{"compound": "PdPt2Co3", "space_group": "P4/mmm, no. 123", "system": "-0.8% uniaxial strain along [110]", "method": "SevenNet-l3i5 (machine-learned potential)", "V/N [A^3/atom]": 13.5}
{"compound": "Na3As-type Rb3Sb", "system": "-3% uniaxial strain along [1-100]", "method": "revPBE+D3", "remark": "without LO-TO splitting", "ω_max(Γ) [cm⁻¹]": 90}
{"compound": "MnRuO3", "space_group": "R3c", "system": "+2% biaxial strain in the (0001) plane, other dimensions held", "method": "CHGNet 0.3.0 (machine-learned potential)", "strain energy [meV per atom]": 7.424, "direction-averaged in-plane stress σ_ip (positive for tension) [GPa]": 5.645}
{"compound": "ScBiFe2O6", "space_group": "R3", "method": "MACE-MPA-0 (machine-learned potential)", "remark": "without LO-TO splitting", "ω_max(Γ) [cm⁻¹]": 569}